Relaxed structures from a DFT study of an O vacancy near the interface of amorphous Al2O3 on bixbyite In2O3(001)

They can include metastable forms and reference structures, such as a clean host or a free molecule. Learned potentials proposed many of the starting structures, and made any amorphous part.

A periodic cell (Al44In48O137, charge +2), relaxed in r2SCAN:
229
Lattice="10.1571 0 0 0 10.1571 0 0 0 26.5713" pbc="T T T"
O 8.819 6.357 0.004
O 6.479 4.107 0.088
O 3.82 9.593 0.298
In 2.69 7.917 1.016
In 0.154 9.874 1.049
In 7.804 2.706 1.129
In 0.043 4.915 1.098
In 5.266 0.609 1.231
In 2.678 2.763 1.176
In 7.597 7.785 1.163
In 5.362 5.485 1.292
O 1.236 6.437 2.03
O 9.293 1.272 2.06
O 4.131 4.075 2.143
O 6.282 9.129 2.122
O 4.01 6.848 2.329
O 1.68 9.243 2.396
O 3.624 1.372 2.51
O 8.697 4.139 2.485
O 6.798 6.371 2.533
O 9.066 8.687 2.46
O 6.465 1.773 2.61
O 1.326 3.678 2.566
In 7.801 0.147 3.332
In 2.644 5.269 3.304
In 0.468 7.771 3.63
In 4.879 2.717 3.748
In 9.962 2.702 3.677
In 5.516 7.797 3.695
In 2.647 0.193 4.006
In 7.776 5.244 4.083
O 3.979 8.756 4.745
O 8.732 1.297 4.844
O 1.337 1.749 4.807
O 6.417 3.698 4.812
O 1.704 6.387 4.831
O 9.096 6.831 4.784
O 3.635 4.161 4.869
O 6.777 9.214 4.851
O 9.198 4.048 5.249
O 6.307 6.459 5.236
O 1.23 9.135 5.181
O 4.085 1.361 5.253
In 0.139 0.514 6.219
In 2.673 2.724 6.231
In 7.759 2.711 6.23
In 5.208 4.917 6.245
In 0.143 5.604 6.224
In 2.654 7.801 6.21
In 7.747 7.798 6.219
In 5.21 9.991 6.218
O 6.325 1.378 7.176
O 1.257 4.065 7.196
O 4.076 6.456 7.18
O 9.177 9.133 7.17
O 6.788 4.14 7.549
O 8.72 6.37 7.544
O 3.628 9.221 7.535
O 1.708 1.289 7.566
O 9.104 1.741 7.625
O 1.325 6.834 7.625
O 6.396 8.766 7.618
O 4.017 3.676 7.656
In 7.746 0.176 8.406
In 2.668 5.256 8.434
In 4.855 7.8 8.75
In 0.49 2.708 8.762
In 5.56 2.713 8.78
In 9.941 7.792 8.763
In 2.666 0.17 9.105
In 7.765 5.249 9.092
O 6.408 6.828 9.832
O 6.783 1.284 9.943
O 4.008 1.734 9.926
O 9.107 3.662 9.868
O 1.323 8.756 9.89
O 8.714 9.217 9.935
O 1.708 4.127 9.98
O 3.629 6.385 9.958
O 6.364 4.065 10.303
O 9.189 6.435 10.325
O 4.081 9.153 10.314
O 1.241 1.362 10.351
In 5.192 0.526 11.324
In 2.674 2.675 11.343
In 7.78 2.708 11.283
In 0.133 4.876 11.3
In 5.244 5.605 11.277
In 2.678 7.817 11.3
In 7.719 7.789 11.273
In 0.113 9.992 11.305
O 4.139 4.025 12.17
O 6.274 9.125 12.245
O 1.232 6.42 12.337
O 9.176 1.359 12.389
O 6.425 1.803 12.645
O 8.756 4.109 12.646
O 6.8 6.361 12.611
O 9.086 8.755 12.646
O 4.023 6.87 12.687
O 1.67 9.18 12.675
O 1.359 3.635 12.759
O 3.619 1.292 12.853
In 7.672 0.112 13.436
In 2.735 5.258 13.369
In 4.923 2.728 13.849
In 0.392 7.729 13.791
In 9.995 2.709 13.914
In 5.52 7.741 13.925
In 7.876 5.307 14.145
In 2.574 0.042 14.281
O 3.826 4.242 14.819
O 8.935 6.965 14.901
O 6.981 8.954 14.914
O 4.154 9.014 15.022
O 1.081 1.393 15.119
O 6.721 3.567 15.091
O 8.695 1.106 15.22
O 5.8 1.226 15.219
O 2.099 6.244 15.244
O 9.348 4.14 15.346
O 6.119 6.162 15.275
O 1.115 8.873 15.473
Al 7.258 1.99 15.767
Al 8.008 8.057 15.965
Al 4.793 0.104 16.101
Al 10.14 0.162 16.114
Al 6.021 4.739 16.246
O 3.37 1.139 16.328
Al 3.056 4.92 16.273
O 1.614 3.851 16.489
Al 1.686 7.314 16.633
Al 1.929 2.057 16.725
Al 0.066 4.769 16.709
O 9.155 9.044 16.96
O 4.639 4.078 17.134
O 0.128 6.493 17.238
O 7.463 4.877 17.396
O 7.112 7.585 17.407
O 7.311 2.033 17.547
O 0.634 1.074 17.58
O 2.874 6.123 17.616
O 5.592 9.843 17.607
O 1.51 8.47 18.05
O 9.752 3.878 18.317
Al 7.984 3.468 18.365
Al 7.642 6.297 18.434
Al 9.916 8.084 18.355
O 2.466 2.703 18.511
Al 4.188 3.146 18.542
Al 5.883 8.251 18.594
Al 6.559 0.773 18.676
O 4.188 7.918 19.03
Al 0.862 0.674 19.288
Al 1.106 3.591 19.28
O 5.092 1.783 19.374
Al 3.313 6.134 19.372
Al 2.654 8.662 19.363
O 6.278 6.581 19.463
O 8.965 6.908 19.518
O 6.859 9.392 19.619
O 9.816 9.504 19.631
O 6.963 3.89 19.723
O 4.292 4.505 19.671
O 2.539 0.219 19.776
O 7.811 1.455 20.003
O 1.828 4.936 20.12
O 0.427 2.227 20.354
O 2.177 7.318 20.389
Al 5.983 5.291 20.613
Al 4.053 0.936 20.726
Al 8.299 9.58 20.655
Al 6.516 2.574 20.913
Al 9.027 1.963 21.212
O 4.32 6.14 21.296
Al 8.639 6.631 21.315
Al 3.803 4.188 21.434
O 3.21 2.392 21.457
Al 1.681 6.079 21.629
O 5.644 1.182 21.714
O 5.527 3.877 21.806
O 7.335 5.597 21.784
O 7.95 8.225 21.824
O 3.808 9.448 21.771
O 9.144 0.397 21.981
O 7.936 2.96 22.077
O 10.1 5.874 22.098
Al 3.986 7.652 22.186
O 2.408 4.499 22.529
Al 1.851 2.741 22.588
O 1.477 0.969 22.874
O 2.437 7.224 22.927
Al 2.966 0.025 23.125
Al 7.039 4.223 23.107
Al 10.135 0.079 23.405
Al 6.969 8.242 23.359
Al 5.752 1.184 23.47
O 5.236 7.694 23.489
Al 10.076 4.959 23.686
O 0.659 3.273 23.848
O 0.126 8.577 23.939
O 4.072 1.048 24.027
O 6.869 9.978 23.975
O 6.229 2.726 24.142
O 8.474 4.674 24.225
O 6.156 5.34 24.21
O 7.976 7.339 24.457
Al 1.76 7.813 24.548
O 2.557 9.393 24.579
O 9.411 1.036 24.742
O 0.916 6.029 24.699
Al 4.909 6.418 24.875
O 4.069 4.662 25.215
Al 7.502 5.761 25.34
Al 7.878 0.339 25.377
Al 0.293 2.389 25.43
Al 2.43 5.268 25.374
Al 9.46 7.785 25.421
Al 5.291 3.361 25.509
O 3.187 6.918 25.557
Al 3.22 0.586 25.669
O 1.591 1.36 26.238
O 6.04 6.768 26.291
O 0.899 8.203 26.317
O 8.585 9.148 26.302
O 4.241 2.092 26.36
O 6.906 1.181 26.505
O 9.432 3.26 26.513
O 1.723 4.186 26.495

A periodic cell (Al44In48O137), relaxed in r2SCAN:
229
Lattice="10.1571 0 0 0 10.1571 0 0 0 26.5713" pbc="T T T"
O 6.632 4.134 0.048
O 3.862 9.439 0.267
In 0.032 4.899 1.012
In 2.643 7.823 0.984
In 0.197 9.886 0.998
In 2.718 2.722 1.071
In 5.269 0.535 1.237
In 7.84 2.689 1.153
In 5.304 5.43 1.205
In 7.611 7.742 1.169
O 9.308 1.259 2.042
O 1.234 6.364 1.955
O 4.147 3.991 2.125
O 6.303 9.091 2.115
O 3.988 6.788 2.281
O 1.342 3.654 2.376
O 9.089 8.669 2.417
O 1.685 9.184 2.355
O 3.629 1.316 2.465
O 8.741 4.138 2.471
O 6.765 6.31 2.49
O 6.48 1.737 2.594
In 7.828 0.121 3.326
In 2.655 5.218 3.266
In 9.999 2.697 3.634
In 0.472 7.748 3.602
In 4.893 2.68 3.728
In 5.511 7.747 3.668
In 2.658 0.163 3.969
In 7.781 5.226 4.053
O 3.99 8.729 4.719
O 8.76 1.285 4.829
O 1.366 1.757 4.764
O 6.43 3.675 4.802
O 1.712 6.363 4.786
O 9.102 6.817 4.764
O 6.787 9.191 4.834
O 3.642 4.141 4.85
O 4.094 1.339 5.233
O 9.227 4.033 5.221
O 6.323 6.441 5.222
O 1.241 9.124 5.155
In 0.159 0.509 6.195
In 2.693 2.714 6.215
In 7.783 2.702 6.209
In 5.223 4.904 6.226
In 0.161 5.588 6.202
In 2.671 7.787 6.183
In 7.765 7.787 6.2
In 5.231 9.979 6.194
O 6.34 1.373 7.172
O 1.278 4.061 7.206
O 4.098 6.447 7.179
O 9.198 9.13 7.164
O 8.748 6.366 7.54
O 3.649 9.214 7.524
O 1.724 1.286 7.555
O 9.125 1.744 7.623
O 6.812 4.135 7.551
O 1.352 6.827 7.612
O 6.423 8.76 7.612
O 4.034 3.669 7.654
In 7.768 0.176 8.385
In 2.695 5.254 8.429
In 4.879 7.798 8.729
In 9.97 7.796 8.74
In 0.51 2.711 8.753
In 5.591 2.719 8.767
In 2.698 0.182 9.087
In 7.792 5.253 9.082
O 6.435 6.835 9.836
O 6.825 1.296 9.945
O 9.146 3.681 9.887
O 1.347 8.768 9.885
O 8.735 9.227 9.937
O 4.039 1.759 9.952
O 1.741 4.142 10.013
O 3.661 6.379 9.978
O 6.391 4.07 10.327
O 9.222 6.45 10.336
O 4.109 9.162 10.31
O 1.276 1.383 10.357
In 5.237 0.536 11.293
In 7.829 2.724 11.279
In 0.178 4.905 11.308
In 5.284 5.627 11.281
In 2.699 7.827 11.279
In 7.745 7.798 11.262
In 0.129 10.011 11.275
In 2.699 2.702 11.357
O 4.17 4.065 12.245
O 6.3 9.144 12.249
O 9.236 1.386 12.415
O 1.272 6.437 12.374
O 6.473 1.811 12.64
O 6.832 6.376 12.631
O 8.828 4.125 12.687
O 4.048 6.924 12.717
O 9.1 8.778 12.651
O 1.679 9.196 12.66
O 3.648 1.341 12.89
O 1.449 3.67 12.854
In 7.716 0.145 13.422
In 2.798 5.313 13.429
In 4.99 2.776 13.812
In 0.395 7.755 13.78
In 10.048 2.737 13.948
In 5.54 7.807 13.917
In 2.559 0.07 14.232
In 7.936 5.33 14.168
O 4.142 4.505 14.932
O 8.976 6.978 14.943
O 6.99 9.014 14.901
O 6.767 3.62 15.054
O 4.147 9.144 15.07
O 8.721 1.133 15.241
O 5.813 1.34 15.243
O 1.133 1.405 15.179
O 2.127 6.257 15.29
O 6.248 6.289 15.317
O 9.386 4.118 15.45
O 1.125 8.89 15.47
Al 7.307 2.058 15.788
Al 7.943 8.036 15.941
Al 10.136 0.162 16.129
Al 4.757 0.274 16.116
Al 5.851 4.764 16.083
Al 3.117 4.998 16.342
O 3.421 1.321 16.548
O 1.695 3.904 16.502
Al 1.718 7.381 16.638
Al 1.897 2.108 16.816
Al 0.127 4.783 16.787
O 9.118 9.021 16.934
O 4.64 4.109 17.236
O 0.218 6.502 17.302
O 7.41 4.904 17.356
O 7.013 7.669 17.415
O 0.58 1.095 17.604
O 7.384 2.085 17.581
O 3.079 6.283 17.612
O 5.64 10.005 17.558
O 1.437 8.559 18.02
Al 9.841 8.058 18.323
Al 7.99 3.571 18.364
O 9.793 3.97 18.446
Al 7.389 6.301 18.39
Al 5.836 8.472 18.482
O 2.365 2.795 18.628
Al 4.107 3.167 18.6
Al 6.571 0.872 18.703
O 4.192 8.204 19.046
Al 0.749 0.652 19.309
Al 3.846 6.365 19.287
O 5.881 6.438 19.275
Al 2.555 8.678 19.341
O 5.052 1.812 19.42
O 8.727 6.901 19.458
Al 1.06 3.556 19.557
O 6.815 9.431 19.598
O 9.737 9.446 19.646
O 6.905 3.874 19.715
O 4.135 4.527 19.749
O 2.424 0.216 19.819
O 7.762 1.416 20.102
O 2.163 7.12 20.097
O 0.295 2.132 20.353
Al 5.883 5.218 20.619
Al 8.224 9.653 20.676
Al 3.978 0.932 20.755
Al 6.434 2.557 20.931
O 1.745 4.56 20.906
Al 8.981 1.977 21.341
O 4.34 6.221 21.3
Al 8.478 6.696 21.273
O 3.129 2.372 21.464
Al 1.492 6.277 21.474
Al 3.653 4.201 21.554
O 5.574 1.164 21.749
O 7.212 5.632 21.724
O 3.745 9.414 21.749
O 5.437 3.865 21.797
O 7.824 8.278 21.802
O 9.124 0.387 22.038
O 9.96 6.012 22.011
O 7.823 2.982 22.091
Al 3.991 7.661 22.255
Al 1.917 2.712 22.745
O 2.324 7.239 22.735
O 1.489 0.945 22.966
Al 6.904 4.225 23.114
Al 2.939 10.113 23.143
O 2.908 4.173 23.268
Al 6.942 8.291 23.395
Al 10.131 0.082 23.463
Al 5.711 1.176 23.507
O 5.217 7.767 23.535
O 0.435 3.255 23.555
Al 9.947 4.957 23.572
O 0.091 8.554 23.913
O 6.883 10.018 23.996
O 4.05 0.947 24.051
O 6.143 2.742 24.148
O 8.361 4.691 24.161
O 6.034 5.36 24.184
O 7.94 7.321 24.427
O 0.911 5.904 24.535
Al 1.71 7.667 24.493
O 2.569 9.239 24.547
O 9.444 1.076 24.774
Al 4.91 6.473 24.938
Al 2.568 4.948 24.96
O 3.155 6.729 25.229
Al 7.914 0.378 25.396
Al 0.413 2.478 25.435
Al 7.439 5.722 25.352
Al 9.422 7.769 25.397
Al 5.355 3.282 25.641
Al 3.212 0.432 25.677
O 4.206 4.655 25.763
O 1.713 3.75 25.964
O 0.906 8.066 26.241
O 1.578 1.167 26.252
O 6.064 6.808 26.289
O 8.598 9.149 26.28
O 4.276 1.959 26.357
O 6.895 1.219 26.483
O 9.428 3.268 26.479
O 8.809 6.336 26.523

A periodic cell (Al44In48O137), relaxed in r2SCAN:
229
Lattice="10.1571 0 0 0 10.1571 0 0 0 26.5713" pbc="T T T"
O 9.547 3.263 0.035
O 8.822 6.346 0.003
O 6.455 4.046 0.127
O 1.94 4.501 0.242
O 3.857 9.549 0.359
In 2.691 7.84 0.975
In 7.84 2.71 1.132
In 0.08 4.965 1.132
In 7.605 7.783 1.127
In 0.193 9.858 1.052
In 2.71 2.805 1.224
In 5.291 0.611 1.251
In 5.364 5.469 1.277
O 9.318 1.258 2.089
O 1.21 6.467 2.133
O 6.305 9.12 2.128
O 4.189 4.073 2.227
O 4.012 6.831 2.336
O 1.707 9.222 2.415
O 3.652 1.373 2.545
O 8.716 4.144 2.506
O 6.805 6.372 2.529
O 9.07 8.679 2.466
O 6.496 1.764 2.639
O 1.356 3.663 2.667
In 7.823 0.135 3.325
In 2.656 5.272 3.32
In 9.969 2.691 3.688
In 0.474 7.787 3.651
In 5.523 7.79 3.674
In 4.903 2.706 3.769
In 2.658 0.181 3.999
In 7.782 5.245 4.077
O 1.341 1.726 4.833
O 6.432 3.698 4.833
O 9.102 6.829 4.803
O 3.995 8.745 4.756
O 8.736 1.286 4.865
O 3.645 4.158 4.908
O 1.721 6.378 4.877
O 6.787 9.209 4.857
O 6.309 6.456 5.24
O 1.244 9.129 5.209
O 4.091 1.353 5.278
O 9.2 4.046 5.268
In 0.145 0.508 6.227
In 2.676 2.719 6.234
In 7.768 2.707 6.236
In 0.151 5.601 6.227
In 2.664 7.793 6.22
In 7.748 7.793 6.218
In 5.218 9.979 6.214
In 5.212 4.915 6.25
O 6.33 1.372 7.18
O 1.258 4.059 7.206
O 4.087 6.452 7.197
O 9.178 9.128 7.178
O 3.633 9.217 7.544
O 1.71 1.288 7.582
O 9.106 1.734 7.64
O 6.788 4.133 7.559
O 8.72 6.367 7.553
O 1.328 6.828 7.647
O 6.4 8.759 7.625
O 4.016 3.674 7.675
In 7.746 0.171 8.409
In 2.67 5.25 8.44
In 0.491 2.705 8.768
In 5.558 2.706 8.781
In 4.855 7.8 8.758
In 9.937 7.788 8.769
In 2.664 0.166 9.111
In 7.759 5.249 9.097
O 6.405 6.827 9.836
O 6.777 1.279 9.941
O 4.003 1.731 9.925
O 9.101 3.661 9.862
O 1.318 8.758 9.889
O 8.709 9.212 9.939
O 1.704 4.125 9.982
O 3.624 6.385 9.962
O 6.356 4.063 10.302
O 9.181 6.434 10.331
O 4.076 9.15 10.319
O 1.235 1.36 10.357
In 5.181 0.528 11.333
In 2.668 2.673 11.349
In 7.771 2.705 11.28
In 0.123 4.872 11.303
In 5.235 5.601 11.281
In 2.67 7.816 11.304
In 7.714 7.79 11.287
In 0.107 9.99 11.316
O 4.127 4.025 12.165
O 6.269 9.126 12.238
O 1.223 6.42 12.327
O 9.158 1.359 12.375
O 6.408 1.809 12.635
O 8.734 4.111 12.629
O 6.786 6.357 12.605
O 9.083 8.758 12.649
O 1.339 3.638 12.746
O 4.015 6.864 12.682
O 1.668 9.178 12.664
O 3.611 1.29 12.838
In 7.652 0.116 13.447
In 2.718 5.258 13.374
In 0.389 7.717 13.803
In 4.908 2.721 13.865
In 9.975 2.711 13.913
In 5.505 7.726 13.937
In 7.846 5.293 14.148
In 2.56 0.044 14.283
O 3.794 4.226 14.809
O 8.905 6.961 14.867
O 6.971 8.931 14.9
O 4.147 9.007 14.997
O 1.053 1.391 15.063
O 6.688 3.553 15.089
O 8.669 1.111 15.201
O 5.799 1.2 15.185
O 2.099 6.27 15.223
O 9.313 4.149 15.314
O 6.091 6.129 15.262
O 1.101 8.88 15.448
Al 7.234 1.982 15.781
Al 7.997 8.043 15.964
Al 4.78 0.097 16.085
Al 10.128 0.153 16.085
O 3.344 1.138 16.236
Al 6.021 4.727 16.277
Al 3.034 4.909 16.274
O 1.575 3.852 16.399
Al 1.915 2.069 16.703
Al 0.025 4.761 16.698
Al 1.657 7.293 16.651
O 9.136 9.043 16.925
O 4.614 4.086 17.132
O 0.093 6.49 17.191
O 7.451 4.843 17.405
O 7.093 7.559 17.387
O 0.643 1.045 17.51
O 7.26 2.036 17.541
O 2.838 6.111 17.607
O 5.573 9.838 17.579
O 1.466 8.469 18.035
O 9.732 3.9 18.268
O 2.446 2.755 18.434
Al 7.982 3.42 18.418
Al 7.619 6.274 18.435
Al 9.862 8.109 18.368
Al 4.161 3.173 18.565
Al 5.865 8.244 18.595
Al 6.488 0.773 18.712
O 4.151 7.935 18.981
Al 0.772 0.675 19.247
O 4.981 1.762 19.346
Al 1.074 3.586 19.277
Al 2.627 8.694 19.341
Al 3.278 6.144 19.382
O 6.236 6.564 19.43
O 8.938 6.906 19.488
O 6.809 9.37 19.619
O 9.745 9.517 19.598
O 6.938 3.901 19.737
O 4.254 4.517 19.699
O 2.471 0.243 19.765
O 7.695 1.42 19.983
O 0.312 2.179 20.101
O 1.786 4.962 20.093
O 2.149 7.345 20.349
Al 5.963 5.308 20.63
Al 8.252 9.841 20.649
Al 3.968 1.006 20.755
Al 6.597 2.55 20.935
O 4.321 6.205 21.273
Al 8.619 6.744 21.304
O 3.122 2.457 21.52
Al 3.777 4.198 21.485
Al 9.466 2.33 21.64
Al 1.652 6.141 21.604
O 5.591 1.229 21.727
O 5.521 3.912 21.827
O 7.328 5.672 21.78
O 7.956 8.357 21.811
O 3.773 9.505 21.793
O 9.215 0.555 21.99
O 7.896 2.968 22.092
O 10.082 6.022 22.084
Al 3.994 7.703 22.187
Al 1.655 2.888 22.645
O 2.399 4.658 22.555
O 2.425 7.309 22.884
O 1.515 1.025 23.05
Al 7.044 4.235 23.09
Al 2.984 0.063 23.197
Al 6.988 8.268 23.34
Al 0.002 0.121 23.408
Al 5.779 1.19 23.472
O 5.256 7.698 23.484
Al 10.131 4.905 23.576
O 0.155 8.632 23.969
O 6.913 9.997 23.983
O 4.149 0.995 24.12
O 6.259 2.715 24.171
O 8.529 4.646 24.199
O 6.188 5.333 24.224
O 1.203 3.502 24.402
O 8.002 7.348 24.436
Al 1.799 7.784 24.528
O 2.598 9.372 24.641
O 0.838 6.083 24.675
O 9.454 1.097 24.781
Al 4.88 6.368 24.856
O 4.056 4.58 25.136
Al 2.329 5.064 25.22
Al 7.553 5.779 25.285
Al 7.923 0.341 25.383
Al 9.521 7.742 25.383
Al 0.382 2.352 25.532
Al 5.282 3.329 25.508
O 3.171 6.829 25.48
Al 3.258 0.544 25.729
O 6.037 6.747 26.285
O 8.63 9.132 26.288
O 1.626 1.323 26.389
O 4.255 2.072 26.421
O 0.921 8.181 26.355
O 6.964 1.153 26.549

A periodic cell (Al44In48O137, charge +2), relaxed in r2SCAN:
229
Lattice="10.1571 0 0 0 10.1571 0 0 0 26.5713" pbc="T T T"
O 9.537 3.27 0.014
O 6.517 4.112 0.02
O 8.774 6.326 0.035
O 1.897 4.454 0.19
O 3.869 9.538 0.322
In 2.702 7.835 1.004
In 7.86 2.689 1.141
In 0.244 9.9 1.105
In 5.29 0.601 1.247
In 2.712 2.803 1.226
In 0.09 4.941 1.171
In 7.619 7.786 1.188
In 5.356 5.49 1.305
O 9.322 1.27 2.088
O 1.226 6.465 2.123
O 6.303 9.12 2.137
O 4.204 4.062 2.189
O 4.019 6.831 2.353
O 1.743 9.215 2.433
O 3.66 1.372 2.527
O 8.707 4.136 2.502
O 6.805 6.363 2.535
O 9.096 8.702 2.461
O 6.5 1.77 2.612
O 1.358 3.671 2.658
In 7.825 0.144 3.345
In 2.662 5.271 3.341
In 9.98 2.698 3.713
In 0.488 7.785 3.668
In 5.528 7.794 3.708
In 4.913 2.703 3.771
In 2.675 0.185 4.019
In 7.788 5.24 4.095
O 1.354 1.728 4.83
O 6.44 3.692 4.829
O 9.105 6.831 4.793
O 3.999 8.747 4.767
O 8.746 1.291 4.864
O 3.659 4.153 4.89
O 1.724 6.379 4.878
O 6.794 9.211 4.859
O 6.318 6.454 5.242
O 1.25 9.131 5.211
O 4.103 1.355 5.27
O 9.208 4.048 5.269
In 0.154 0.506 6.237
In 2.685 2.719 6.24
In 7.773 2.707 6.246
In 0.156 5.601 6.237
In 2.667 7.795 6.233
In 7.758 7.793 6.227
In 5.224 9.983 6.229
In 5.219 4.914 6.257
O 6.335 1.374 7.183
O 1.266 4.058 7.205
O 4.091 6.451 7.193
O 9.185 9.127 7.179
O 8.727 6.365 7.549
O 3.639 9.22 7.546
O 1.718 1.289 7.58
O 9.114 1.733 7.639
O 6.794 4.134 7.558
O 1.334 6.827 7.65
O 6.406 8.76 7.625
O 4.023 3.672 7.668
In 7.753 0.171 8.409
In 2.676 5.248 8.441
In 0.496 2.706 8.767
In 5.563 2.706 8.782
In 4.86 7.798 8.755
In 9.943 7.787 8.768
In 2.669 0.167 9.111
In 7.766 5.247 9.094
O 6.411 6.822 9.827
O 6.784 1.278 9.943
O 4.008 1.732 9.928
O 9.108 3.66 9.864
O 1.322 8.76 9.89
O 8.714 9.213 9.939
O 1.71 4.123 9.986
O 3.631 6.38 9.961
O 6.362 4.059 10.304
O 9.187 6.433 10.327
O 4.078 9.148 10.318
O 1.239 1.36 10.357
In 5.189 0.522 11.317
In 2.668 2.671 11.342
In 7.778 2.705 11.275
In 0.13 4.873 11.296
In 5.242 5.601 11.27
In 2.67 7.814 11.292
In 7.717 7.786 11.27
In 0.11 9.989 11.305
O 4.135 4.02 12.17
O 6.27 9.12 12.231
O 1.227 6.419 12.318
O 9.171 1.359 12.382
O 6.42 1.796 12.636
O 8.748 4.109 12.634
O 6.791 6.359 12.596
O 9.08 8.756 12.645
O 4.016 6.868 12.674
O 1.66 9.171 12.672
O 3.608 1.29 12.847
O 1.36 3.637 12.767
In 7.665 0.113 13.42
In 2.736 5.26 13.353
In 4.914 2.72 13.831
In 0.382 7.712 13.782
In 9.979 2.714 13.902
In 5.502 7.746 13.906
In 7.851 5.303 14.134
In 2.554 0.044 14.27
O 3.884 4.292 14.823
O 8.899 6.973 14.876
O 6.949 8.972 14.896
O 4.127 9.005 15.009
O 1.049 1.385 15.094
O 6.689 3.558 15.068
O 8.668 1.109 15.214
O 5.771 1.227 15.209
O 2.054 6.236 15.196
O 6.099 6.165 15.243
O 9.315 4.144 15.324
O 1.096 8.867 15.467
Al 7.229 1.987 15.759
Al 7.968 8.06 15.935
Al 4.761 0.103 16.08
Al 10.112 0.162 16.089
Al 5.927 4.728 16.185
Al 3.018 4.91 16.242
O 3.336 1.137 16.285
O 1.589 3.838 16.442
Al 1.659 7.325 16.591
Al 1.904 2.05 16.706
Al 0.046 4.778 16.672
O 9.118 9.043 16.93
O 4.59 4.081 17.159
O 0.111 6.503 17.18
O 7.377 4.877 17.353
O 7.026 7.595 17.356
O 7.273 2.034 17.543
O 2.826 6.126 17.549
O 0.629 1.048 17.553
O 5.526 9.865 17.604
O 1.502 8.454 18.057
Al 7.934 3.495 18.324
O 9.698 3.886 18.256
Al 9.896 8.104 18.309
Al 7.581 6.304 18.354
O 2.427 2.717 18.499
Al 4.141 3.173 18.581
Al 5.849 8.264 18.573
Al 6.508 0.783 18.663
O 4.175 7.87 18.977
Al 1.037 3.589 19.249
Al 0.853 0.663 19.268
Al 3.17 6.093 19.295
O 5.066 1.812 19.409
O 8.928 6.929 19.386
Al 2.675 8.665 19.353
O 6.324 6.602 19.509
O 6.827 9.399 19.578
O 9.786 9.506 19.607
O 6.944 3.889 19.717
O 4.189 4.547 19.71
O 2.541 0.22 19.788
O 7.789 1.413 20.017
O 1.658 5.023 20.012
O 0.38 2.199 20.252
O 2.258 7.314 20.405
Al 8.254 9.654 20.625
Al 6.003 5.317 20.664
Al 4.047 0.948 20.778
Al 6.518 2.554 20.907
Al 8.526 6.727 21.12
Al 9.046 1.959 21.184
Al 3.848 4.248 21.505
O 4.433 6.099 21.453
O 3.269 2.418 21.57
Al 1.604 6.109 21.603
O 5.669 1.146 21.726
O 5.567 3.858 21.811
O 7.39 5.608 21.812
O 7.877 8.27 21.765
O 3.8 9.448 21.809
O 9.164 0.404 21.979
O 10.002 6.182 22.002
O 7.956 2.947 22.051
Al 3.997 7.635 22.218
O 2.331 4.561 22.43
Al 2.037 2.789 22.83
O 1.482 1.025 22.918
O 2.413 7.238 22.913
Al 7.06 4.148 23.119
Al 2.953 0.02 23.165
Al 10.147 0.111 23.415
Al 7.019 8.164 23.362
Al 5.779 1.104 23.479
O 5.276 7.665 23.524
Al 9.472 5.849 23.661
O 0.147 8.633 23.999
O 6.929 9.907 23.997
O 4.099 1.01 24.063
O 6.261 2.653 24.139
O 8.498 4.553 24.249
O 6.17 5.271 24.22
O 8.222 7.132 24.279
O 1.412 3.293 24.403
Al 1.798 7.778 24.561
O 2.558 9.386 24.624
O 0.734 6.149 24.693
O 9.457 1.096 24.762
Al 4.842 6.317 24.838
O 3.993 4.54 25.009
Al 2.232 4.975 25.146
Al 7.926 0.336 25.386
Al 5.258 3.33 25.446
Al 0.397 2.355 25.538
Al 7.426 5.515 25.501
O 3.127 6.788 25.475
Al 9.545 7.764 25.509
Al 3.24 0.548 25.73
O 6.02 6.704 26.255
O 8.562 9.088 26.262
O 1.605 1.28 26.427
O 4.252 2.081 26.381
O 0.921 8.219 26.399
O 6.957 1.172 26.523
